Simulation summary

Q: What does hybrid DFT (HSE06) give for a Ga-on-Mg substitution in rock salt magnesia (charge 0, spin 1/2, about Oh symmetry, nucleus: Mg with 6 O at 2.10 to 2.11 Å, 5.16 Å from the atom with the most spin, mean of 24 alike) (remark: this charge is never the stable one)?
A: The ²⁵Mg quadrupolar coupling constant CQ is 0.17 MHz and the Voronoi spin population of the atom is 0.001 electrons.

Q: What does DD-PBE0 on HSE06 geometries give for a Mg-on-Si substitution complexed with a P-on-Si substitution in beta-trisilicon tetranitride (charge 0, spin 1/2, about C1 symmetry, nucleus: Mg with 4 N at 1.92 to 2.00 Å, part of the defect, 2.0 Å from the atom with the most spin) (remark: the sign means little, as η is near 1)?
A: The ²⁵Mg quadrupolar coupling constant CQ is -7.81 MHz.

Task: estimate the hybrid DFT (HSE06) result for B on C's site next to Mg on Si's site in 4H-SiC (P63mc) (4H polytype, charge -2, spin 1/2, on the quasi-cubic site of C and the quasi-cubic site of Si, about C3v symmetry, nucleus: Mg with 3 C at 2.07 Å and 1 B at 2.21 Å, part of the defect, 2.21 Å from the atom with the most spin).
Answer: ²⁵Mg quadrupolar coupling constant CQ 15.6 MHz, η_EFG 0.00, Voronoi spin population of the atom 0.112 electrons, spin-up minus spin-down s occupation in the atom's PAW sphere 0.007 electrons, site-projected net spin of p character (PAW sphere) 0.025 electrons and atomic d spin population ρd (PAW sphere) 0.007 electrons

Q: What does PBEsol on HSE06 geometries give for Mg on C's site next to Sn on C's site in C (Fd-3m) (charge +2, spin 1, about C3v symmetry, nucleus: Mg with 9 C at 1.82 to 2.05 Å and 1 Sn at 2.25 Å, part of the defect, 3.73 Å from the atom with the most spin) (remark: probably depends on the cell's size)?
A: The ²⁵Mg quadrupolar coupling constant CQ is 5.80 MHz and the Voronoi spin population of the atom is 0.030 electrons.